First-principles data

formula  theory  remark  result
HfO₂(101̄) (P2₁/c) covered by Lu₂Ti₂O₇(110) (Fd3̄m)  r2SCAN+rVV10  -  ideal work of separation (W_sep) 1.64 J m-2; minimum distance across the interface d_min 1.86 angstrom; dipole potential step across the interface -1.20 eV
CsPbCl₃(110) (Pm3̄m) covered by MgTe₂(110) (Pa3̄)  r2SCAN+rVV10  -  ideal work of separation (W_sep) 0.620 J m-2; minimum distance across the interface d_min 2.39 angstrom; dipole potential step across the interface -0.0351 eV
K₃P(101̄0) (P6₃/mmc) covered by Li₂S(110) (Fm3̄m)  r2SCAN+rVV10  -  ideal work of separation (W_sep) 0.376 J m-2; minimum distance across the interface d_min 2.26 angstrom; dipole potential step across the interface 0.451 eV
MgCl₂(0001) (P3̄m1) covered by Al₂O₃(0001) (R3̄c)  r2SCAN+rVV10  -  ideal work of separation (W_sep) 0.295 J m-2; minimum distance across the interface d_min 2.72 angstrom; dipole potential step across the interface 0.663 eV
MoTe₂(0001) (P6₃/mmc) covered by BaB₂Se₆(001) (Cmce)  r2SCAN+rVV10  -  ideal work of separation (W_sep) 0.270 J m-2; minimum distance across the interface d_min 3.57 angstrom; dipole potential step across the interface -0.0258 eV
Im-3m W(110) on Pm-3m TiTc(110)  r2SCAN+rVV10  -  ideal work of separation (W_sep) 6.97 J m-2; minimum distance across the interface d_min 2.63 angstrom; Φ(W) − Φ(TiTc) 0.394 eV
I4/m Ti5Te4(110) on Cmcm ZrSi2(001)  r2SCAN+rVV10  -  ideal work of separation (W_sep) 1.32 J m-2; minimum distance across the interface d_min 2.47 angstrom; Φ(Ti₅Te₄) − Φ(ZrSi₂) -0.598 eV
P63/mmc Cr2AlC(0001) on F-43m ZnS(110), fit 3  r2SCAN+rVV10  this method failed a lab check: work of separation  ideal work of separation (W_sep) 2.38 J m-2
InI(010) (Cmcm) covered by MgBr₂(0001) (P3̄m1), lattice match 2  r2SCAN+rVV10  -  ideal work of separation (W_sep) 0.215 J m-2; minimum distance across the interface d_min 3.70 angstrom; dipole potential step across the interface -0.140 eV
HfSi(001) (Pnma) covered by Pt(111) (Fm3̄m), lattice match 4  r2SCAN+rVV10  -  ideal work of separation (W_sep) 5.09 J m-2; minimum distance across the interface d_min 2.27 angstrom; Φ(Pt) − Φ(HfSi) 2.02 eV
LaCuOS(001) (P4/nmm) covered by CaF₂(111) (Fm3̄m)  r2SCAN+rVV10  -  ideal work of separation (W_sep) 0.470 J m-2; minimum distance across the interface d_min 2.14 angstrom; dipole potential step across the interface -0.581 eV
CdZnTe₂(100) (P4̄m2) [zincblende (110)] covered by YPtSb(110) (F4̄3m)  r2SCAN+rVV10  -  ideal work of separation (W_sep) 1.35 J m-2; minimum distance across the interface d_min 2.80 angstrom; dipole potential step across the interface -0.0736 eV